Compound  Symmetry  System  Method  Remark  Result
Cs3GaOS2  #14  -  r2SCAN  -  electronic permittivity by r2SCAN 3.42
Ti3ZnN  #221  -  G₀W₀@r2SCAN  -  lifetime of electrons at 2 eV by G0W0 2.8 fs; inelastic mean free path of electrons at 2 eV by G0W0 0.5 nm; inelastic mean free path of electrons at 5 eV by G0W0 0.4 nm; lifetime of holes at 2 eV by G0W0 4.6 fs; inelastic mean free path of holes at 2 eV by G0W0 1.3 nm
(SF3)(BF4)  #143  -  BSE on r2SCAN  -  linear dichroism of the S K edge 2.11 Mb; depth of the S K edge's first peak under the conduction band by the Bethe-Salpeter equation 7.7 eV
RaZrS3  #194  -  r2SCAN+rVV10  -  volume 26.2 Å³ per atom
Ti6TaV3O22  #1  -  r2SCAN+U  -  bulk modulus 162 GPa
CdZnSb2  #14  temperature: 600, bands: hse06, carriers: electrons, doping: 19  AMSET without the carriers' screening of phonons (r2SCAN's bands fitted to HSE06's, with spin-orbit coupling)  -  mobility of electrons at 600 K by AMSET 304 cm²/(V s); mobility of electrons at 600 K by AMSET along the second-best axis 309 cm²/(V s); share of polar phonons in the pure crystal's scattering of electrons at 600 K 92 %; rate at which polar phonons scatter electrons in the pure crystal at 600 K 27.0 per ps; mobility with 10¹⁹ electrons per cm³ at 600 K by AMSET 259 cm²/(V s); conductivity with 10¹⁹ electrons per cm³ at 600 K by AMSET 415 S/cm
WMo  Fd-3m  -  r2SCAN, from the optical spectrum  -  plasma energy of the free electrons 7.49 eV
NaGaGeSe4  #82  -  DD-r2SCANH with spin-orbit coupling  -  excess of the least direct gap over the band gap by DD-r2SCANH 0.24 eV
Ba2Mg3SnSb3  P-3m1  -  r2SCAN  -  formation energy -0.92 eV per atom
CaIn2As2Se2S2  R-3m  -  r2SCAN+rVV10  -  magnetic moment 0.00 μB per atom
YSc(BO3)2  R-3  -  r2SCAN  -  static dielectric constant 12.8
Hf6MoZn5  #65  -  isotropic Eliashberg theory in r2SCAN  -  superconducting temperature by isotropic Eliashberg theory 0.0 K
InGa3N4  #115  -  r2SCAN  -  formation energy -0.46 eV per atom
Au8Si3  #72  (321) surface plane  r2SCAN  perhaps lowered by a distortion  surface energy 0.34 J/m²
WRe3  P63/mmc  -  r2SCAN  -  bulk modulus 363 GPa
ZrSnO4  #31  -  r2SCAN  -  density 6.06 g/cm³; energy above competing phases 39 meV/atom; cohesive energy 6.15 eV/atom